Calculated properties

Compound	System	Functional	Remark	Result
ferroelectric Pca21-phase HfO₂ with uncompensated V_O (3.12% of O sites)	(001) film under -2% biaxial epitaxial strain, Hf₃₂O₆₂ cell	HSE06 on r²SCAN+rVV10 geometries	not checked against measurements	calculated energy band gap (counting any defect levels) 2.25 eV
Y-doped tetragonal (P42/nmc) HfO₂ with Y on 12.5% of cation sites and compensating vacancies on 3.12% of O sites	film constrained in plane to the (001) net of the polar phase, biaxially strained by 0%, own lowest-energy orientation, alloy modeled by one Hf₂₈Y₄O₆₂ SQS	HSE06 on r²SCAN+rVV10 geometries	not checked against measurements; the tetragonal cell is distorted, and is tetragonal only on average	calculated energy band gap (counting any defect levels) 5.96 eV
B-doped rutile TiO₂ with 2 B replacing Ti and 1 O vacancy per 16 formula units	most favorable arrangement found, P1 symmetry, no external stress	DD-PBE0 on r²SCAN+rVV10 geometries	not checked against measurements	calculated energy band gap 3.50 eV
rutile TiO₂ with 1 Ti replaced by Si in a supercell of 8 formula units	(110) epi layer, fully strained to SnO₂, sp. gr. P1	PBEsol	not checked against measurements; for one orientation of the dopants	calculated energy band gap 2.36 eV
polar orthorhombic (space group No. 29) ZrO₂ with La on 6.25% of cation sites, compensating V_O on 1.56% and uncompensated V_O on 1.56% of O sites	stress-free, Zr₃₀La₂O₆₂ SQS supercell, one configuration	HSE06 on r²SCAN+rVV10 geometries	not checked against measurements	calculated energy band gap (counting any defect levels) 1.06 eV
polar orthorhombic (Pca21) Hf0.5Zr0.5O2 with Gd on 6.25% of the cation sites, Ce on 3.12% of the cation sites and compensating vacancies on 1.56% of the O sites	stress-free, one quasi-random Zr15Hf14Gd2CeO63 cell	HSE06	not checked against measurements; 4f levels left out	calculated energy band gap (counting any defect levels) 3.77 eV
monoclinic (P21/c) Hf0.5Zr0.5O2 with Ge on 3.12% of the cation sites and uncompensated vacancies on 3.12% of the O sites	stress-free, one quasi-random Zr16Hf15GeO62 cell	LDA	not checked against measurements	calculated energy band gap (counting any defect levels) 1.70 eV
calcium- and tantalum-codoped wurtzite GaN, with 8.33% and 4.17% of cation sites occupied, respectively	stress-free, Ga₄₂Ca₄Ta₂N₄₈ SQS supercell, one configuration	HSE06	this method missed its lab check	calculated energy band gap (counting any defect levels) 2.80 eV
Sc-doped layered hexagonal GaN (4.17% of cation sites, layers held flat)	stress-free, Ga₄₆Sc₂N₄₈ SQS supercell, one configuration	HSE06 on r²SCAN+rVV10 geometries	this method missed its lab check	calculated energy band gap (counting any defect levels) 2.76 eV
a bilayer of PtSSe (S-Pt-Se from the bottom) on H-MoTe2 in AbA BaC stacking	sites lettered from the bottom, anions in capitals, strained to a common lattice	LDA	not checked against measurements	calculated energy band gap 0.48 eV
Si-doped antipolar orthorhombic Pbca Hf₀.₅Zr₀.₅O₂ with 3.12% of the cation sites occupied by Si	stress-free, Zr₁₆Hf₁₅SiO₆₄ SQS supercell, one configuration	r²SCAN+rVV10	not checked against measurements	calculated energy band gap (counting any defect levels) 4.24 eV
Pbca-Hf₀.₅Zr₀.₅O₂ (antipolar orthorhombic polymorph)	film constrained in plane to the (111) net of the polar phase, biaxially strained by +2%, own lowest-energy orientation, alloy modeled by one Hf₁₆Zr₁₆O₆₄ SQS	HSE06 on r²SCAN+rVV10 geometries	not checked against measurements	calculated energy band gap 5.50 eV
a stack of α-In2Se3-type In2S3 (fourfold side up), α-In2Se3-type In2S3 (fourfold side down) and α-In2Se3-type In2S3 (fourfold side down) (bottom to top) in AcBbA BcCaB CaAbC stacking	sites lettered from the bottom, anions in capitals	LDA	not checked against measurements; rough, as the gap is nearly or fully closed; a negative gap means that bands overlap	calculated energy band gap -0.04 eV
perovskite-phase BaTiO₃	(001) epilayer, biaxial strain -1%, SG Cm	G0W0@PBEsol on r²SCAN+rVV10 geometries	not checked against measurements; functionals give different space groups	calculated energy band gap 4.00 eV
magnesium- and hafnium-codoped wurtzite AlN, with 8.33% and 8.33% of cation sites occupied, respectively	zero stress, single Al₄₀Mg₄Hf₄N₄₈ SQS, homogeneous polarization switching via the nonpolar h-BN-like phase	HSE06 on r²SCAN+rVV10 geometries	-	calculated energy band gap (at the transition state) 3.37 eV
Hf₀.₅Zr₀.₅O₂ (Pca2₁) doped with Ti at 6.25% of the cation sublattice	Hf₁₅Zr₁₅Ti₂O₆₄ SQS (one configuration), (001) film strained biaxially by +1%, collective polarization reversal, anions crossing the cation planes, Pbcm-mediated	HSE06 on r²SCAN+rVV10 geometries	-	calculated energy band gap (at the transition state) 4.64 eV
SrHfO₃ (perovskite, 8 f.u.) with 1 Mg-for-Hf and 2 Nb-for-Hf substitutions	stress-free P1̄ cell, most stable atomic arrangement found	HSE06 on r²SCAN+rVV10 geometries	not checked against measurements	calculated energy band gap 4.55 eV
t-phase HfO₂ (space group P42/nmc) with 6.25 cation% Si	film constrained in plane to the (111) net of the polar phase, biaxially strained by +3%, own lowest-energy orientation, alloy modeled by one Hf₃₀Si₂O₆₄ SQS	HSE06 on r²SCAN+rVV10 geometries	not checked against measurements; the tetragonal cell is distorted, and is tetragonal only on average	calculated energy band gap (counting any defect levels) 6.13 eV
Ti-doped monoclinic ZrO₂ (P21/c) with 6.25% of cation sites substituted	film constrained in plane to the (111) net of the polar phase, biaxially strained by +2%, own lowest-energy orientation, alloy modeled by one Zr₃₀Ti₂O₆₄ SQS	HSE06 on r²SCAN+rVV10 geometries	not checked against measurements	calculated energy band gap (counting any defect levels) 4.87 eV
Pca2₁ HfO₂ with 6.25% Sc on cation sites, compensated by vacancies on 1.56% of O sites	film orientation (111), -3% biaxial strain, Hf₃₀Sc₂O₆₃ simulation cell, one quasi-random structure	LDA	not checked against measurements	calculated energy band gap (counting any defect levels) 3.36 eV
magnesium- and silicon-codoped wurtzite GaN, with 16.7% and 16.7% of cation sites occupied, respectively	stress-free, Ga₃₂Mg₈Si₈N₄₈ SQS supercell, one configuration	r²SCAN+rVV10	the same calculation in HSE06 missed its lab check	calculated energy band gap (counting any defect levels) 2.13 eV
Pca2₁ Hf₀.₅Zr₀.₅O₂ with 6.25% Dy on cation sites, compensated by vacancies on 1.56% of O sites	stress-free, single Hf₁₅Zr₁₅Dy₂O₆₃ special quasirandom structure, lowest-barrier path found without constraints for polarization reversal in 32 formula units	HSE06 on r²SCAN+rVV10 geometries	4f levels left out	calculated energy band gap (at the transition state) 5.31 eV
Ruddlesden-Popper Sr2TiO4 with 1 Zr for Ti in 4 formula units	stress-free, space group P4/m	HSE06 on r²SCAN+rVV10 geometries	not checked against measurements	calculated energy band gap 3.55 eV
polar Pca2₁ phase of HfO₂ with 6.25 cat.% Y and compensating vacancies on 1.56% of O sites, the Y filling adjacent cation planes perpendicular to b in turn	Hf₃₀Y₂O₆₃ supercell, zero stress	r2SCAN	not checked against measurements	calculated energy band gap (counting any defect levels) 3.97 eV
La-doped layered hexagonal AlN (4.17% of cation sites, layers held flat)	stress-free, Al₄₆La₂N₄₈ SQS supercell, one configuration	HSE06 on r²SCAN+rVV10 geometries	this method missed its lab check	calculated energy band gap (counting any defect levels) 4.13 eV
Si-doped monoclinic HfO₂ (P21/c) with 9.38% of cation sites substituted	stress-free, Hf₂₉Si₃O₆₄ SQS supercell, one configuration	r²SCAN+rVV10	not checked against measurements; the monoclinic phase is strongly distorted	calculated energy band gap (counting any defect levels) 4.85 eV
Al-doped antipolar orthorhombic Pbca Hf₀.₅Zr₀.₅O₂ with 6.25% Al on the cation sites and 1.56% charge-compensating O vacancies on the O sites	film constrained in plane to the (001) net of the polar phase, biaxially strained by -2%, own lowest-energy orientation, alloy modeled by one Hf₁₅Zr₁₅Al₂O₆₃ SQS	r²SCAN+rVV10	not checked against measurements	calculated energy band gap (counting any defect levels) 4.17 eV
Pca2₁ Hf₀.₅Zr₀.₅O₂ with 6.25% La on cation sites, compensated by vacancies on 1.56% of O sites	Hf₁₅Zr₁₅La₂O₆₃ SQS (one configuration), (001) film strained biaxially by -1%, collective polarization reversal, anions crossing the cation planes, Pbcm-mediated	HSE06 on r²SCAN+rVV10 geometries	-	calculated energy band gap (at the transition state) 5.07 eV
(Zn, O)-codoped zb-AlN (Zn on 8.33% of cation sites, O on 8.33% of anion sites)	stress-free, Al₄₄Zn₄N₄₄O₄ SQS supercell, one configuration	HSE06 on r²SCAN+rVV10 geometries	this method missed its lab check	calculated energy band gap (counting any defect levels) 4.41 eV
polar orthorhombic (Pca21) ZrO2 with Nb on 12.5% of the cation sites and compensating vacancies on 3.12% of the cation sites	stress-free, one quasi-random Zr27Nb4O64 cell, uniform polarization reversal through the tetragonal structure	HSE06 on r²SCAN+rVV10 geometries	the tetragonal structure is distorted	calculated energy band gap (at the transition state) 4.50 eV
layered hexagonal Al₀.₇₅Sc₀.₂₅N, held flat, with Ti substituted on 12.5% of cation sites and 4.17% of cation sites left vacant for charge compensation	stress-free, Al₂₈Sc₁₂Ti₆N₄₈ SQS supercell, one configuration	PBEsol	the same calculation in HSE06 missed its lab check	calculated energy band gap (counting any defect levels) 1.25 eV
cation-codoped polar orthorhombic HfO₂ containing Sc (6.25% of cation sites) and Ta (6.25% of cation sites)	stress-free, single Hf₂₈Sc₂Ta₂O₆₄ special quasirandom structure, lowest-barrier path found without constraints for polarization reversal in 32 formula units	HSE06 on r²SCAN+rVV10 geometries	-	calculated energy band gap (at the transition state) 5.38 eV